First-principles data

Calculations on HfZr₂Ge₃Sb₂Te (P4/nmm, no. 129) with r2SCAN+rVV10 yield a net magnetic moment μ of 0.00 Bohr magnetons per atom.

Calculations on interstitial Cl in Ra2SnO4 (I4/mmm) with r2SCAN, against HSE06's band edges yield a donor ionisation energy (EC − ED) of 2.49 eV.

With r²SCAN, we obtain for Ni₁₆CdGe₁₅ (Pm, no. 6) a crystal density of 8.26 g/cm^3, a decomposition energy (negative if stable) of 18 meV per atom, an atomization energy per atom of 4.42 eV/atom and a density of states at the Fermi level of 0.26 per eV per atom.

Calculations on ScHf₆TiN₁₀ (Cm, no. 8) with r²SCAN yield a volume per atom of 11.5 Å³/atom.

With r²SCAN, we obtain for ScTi₂Mo₂Ru₂ (R3̄m, no. 166) an incompressibility of 198 GPa.

Calculations on BeGeP2 (I-42d) with r²SCAN yield a crystal density of 3.41 g/cm^3, a decomposition energy (negative if stable) of -41 meV per atom and an atomization energy per atom of 3.95 eV/atom.

With r2SCANh, we obtain for Li₆InN₃ (P1̄, no. 2) a calculated min. direct gap of 1.86 eV, a crystal density of 3.07 g/cm^3 and a decomposition energy (negative if stable) of 101 meV per atom.

With r2SCAN+rVV10, we obtain for MgCl2 (P-4m2) a calculated VBM–CBM gap of 5.67 eV. Experiment gives MgCl2 (R-3m) a band gap of 9.2 eV.